## Sc₄S (scandium sulfide) in R3̄m, (101̄1) surface, 5.8 Å film
HSE06 hybrid DFT results
remark: doubtful: the cells may differ in a second way, such as a distortion that only some of them made, so their differences needn't come from the stated change
density of states within about 0.2 eV of the Fermi energy: 0.927 states/eV per atom

## Hf₃WC₄ (hafnium tungsten carbide) in C2/m, (010) surface, 6.4 Å film
DFT (PBEsol) results
density of states within about 0.2 eV of the Fermi energy: 0.396 states/eV per atom

## Ni₄Al intermetallic, film with its surfaces parallel to the (001) planes, about 7 Å thick, with Ga for the outermost Al
HSE06 hybrid DFT results
remark: doubtful: the cells may be in different spin or electronic states, so their differences needn't come from the stated change
density of states within about 0.2 eV of the Fermi energy: 0.225 states/eV per atom
DOS spin polarization near EF: 26.18 %
maximum atom-resolved spin moment: 1.011 Bohr magnetons

## HfCo2P2 in P-3m1, (11-20) surface, 12.7 Å film
HSE06 hybrid DFT results
density of states within about 0.2 eV of the Fermi energy: 0.510 states/eV per atom

## YRh2B2C in I4/mmm, (100) surface, 7.5 Å film
HSEsol results
density of states within about 0.2 eV of the Fermi energy: 0.215 states/eV per atom

## NiAu₅Cu₆ intermetallic in Cmmm, (010) surface, 17.5 Å film
DFT (PBEsol) results
density of states within about 0.2 eV of the Fermi energy: 0.298 states/eV per atom

## YAuAgIn in F-43m, (110) surface, 7.3 Å film
HSE06 hybrid DFT results
density of states within about 0.2 eV of the Fermi energy: 0.549 states/eV per atom

## ScAuZnAl intermetallic, film with its surfaces parallel to the (110) planes, about 9 Å thick
HSE06 hybrid DFT results
density of states within about 0.2 eV of the Fermi energy: 0.332 states/eV per atom

## Hf2Co3Al in P63/mmc, (10-10) surface, 8.7 Å film
DFT (PBEsol) results
density of states within about 0.2 eV of the Fermi energy: 0.945 states/eV per atom
DOS spin polarization near EF: -5.81 %
maximum atom-resolved spin moment: 0.655 Bohr magnetons

## ThCuPO in P4/nmm, (101) surface, 10.5 Å film
EV93 results
density of states within about 0.2 eV of the Fermi energy: 0.080 states/eV per atom

## HfWSi (hafnium tungsten silicide) in Pnma, (100) surface, 6.9 Å film
r2SCAN meta-GGA results
density of states within about 0.2 eV of the Fermi energy: 0.727 states/eV per atom

## TaCo intermetallic in P6₃/mmc, (101̄0) surface, 8.6 Å film
HSE06 hybrid DFT results
density of states within about 0.2 eV of the Fermi energy: 0.700 states/eV per atom

## CrIr in P-6m2
DFT (PBEsol) results
density of states within about 0.2 eV of the Fermi energy: 0.877 states/eV per atom
mean Fermi speed: 4.137 10⁵ m/s

## SnSb₃Te₆ in Cm
HSE06+D3(BJ) results
density of states within about 0.2 eV of the Fermi energy: 0.280 states/eV per atom

## PtPdAgB in R3m, (11-20) surface, 9.2 Å film
r²SCAN+SOC results
density of states within about 0.2 eV of the Fermi energy: 0.308 states/eV per atom

## MgHf₄N₅ (magnesium hafnium nitride) in I4/m, (110) surface, 10.0 Å film
HSE12s results
density of states within about 0.2 eV of the Fermi energy: 0.324 states/eV per atom

## Fe₃PtNi₃ intermetallic in I4mm, (100) surface, 6.4 Å film
r2SCAN meta-GGA results
density of states within about 0.2 eV of the Fermi energy: 0.732 states/eV per atom
DOS spin polarization near EF: -52.77 %
maximum atom-resolved spin moment: 3.288 Bohr magnetons

## Ca₂Pd₆Sb (calcium palladium antimonide) in C2/m, (001) surface, 12.1 Å film
DFT-LDA results
density of states within about 0.2 eV of the Fermi energy: 0.446 states/eV per atom

## LaAuGe (lanthanum gold germanide), film with its surfaces parallel to the (112̄0) planes, about 9 Å thick (on the ordered crystal's own axes), with Cu for the outermost Au
DFT (PBEsol) results
density of states within about 0.2 eV of the Fermi energy: 0.639 states/eV per atom

## Zr₂TaC₂N in P3m1
r2SCAN meta-GGA results
density of states within about 0.2 eV of the Fermi energy: 0.277 states/eV per atom

## Ca₃Cu₄Si₂ (calcium copper silicide) in C2/m, (010) surface, 8.0 Å film
r2SCAN meta-GGA results
density of states within about 0.2 eV of the Fermi energy: 0.569 states/eV per atom

## Ni₂Si (nickel silicide) in Pmmn
rev-vdW-DF2 results
density of states within about 0.2 eV of the Fermi energy: 0.387 states/eV per atom

## Lu2Au2In in P4/mbm, (100) surface, 11.6 Å film
rMS-RPBEl results
density of states within about 0.2 eV of the Fermi energy: 0.776 states/eV per atom

## Ti₃AgS₆ (titanium silver sulfide) in R3̄
r2SCAN meta-GGA results
density of states within about 0.2 eV of the Fermi energy: 0.442 states/eV per atom

## La₄InTe₃ (lanthanum indium telluride) in I4/mmm
HSE06 hybrid DFT results
density of states within about 0.2 eV of the Fermi energy: 0.313 states/eV per atom

## YVO3 in Pnma, (001) surface, 5.2 Å film
DFT (PBEsol) results
density of states within about 0.2 eV of the Fermi energy: 0.522 states/eV per atom
DOS spin polarization near EF: 96.86 %
maximum atom-resolved spin moment: 1.436 Bohr magnetons

## Ca₃RhIn₃Ge₂ (calcium rhodium indium germanide), film with its surfaces parallel to the (101̄0) planes, about 13 Å thick (on the ordered crystal's own axes)
DFT (PBEsol) results
density of states within about 0.2 eV of the Fermi energy: 0.658 states/eV per atom

## BaY₃Ru intermetallic in Pmma, (001) surface, 13.3 Å film
HISS results
density of states within about 0.2 eV of the Fermi energy: 0.888 states/eV per atom

## V₂MoPd intermetallic in P4/mmm
r2SCAN meta-GGA results
density of states within about 0.2 eV of the Fermi energy: 1.126 states/eV per atom
mean Fermi speed: 2.882 10⁵ m/s

## Ca2Ir2Ni in Immm, (100) surface, 10.8 Å film
DFT-LDA results
remark: doubtful
density of states within about 0.2 eV of the Fermi energy: 0.822 states/eV per atom

## Pd₂In intermetallic in Pnma, (100) surface, 8.4 Å film
DFT (PBEsol) results
density of states within about 0.2 eV of the Fermi energy: 0.452 states/eV per atom

## Zr₂O (zirconium oxide), film with its surfaces parallel to the (010) planes, about 8 Å thick, with Hf for the outermost Zr
PBEsol+SOC results
density of states within about 0.2 eV of the Fermi energy: 1.007 states/eV per atom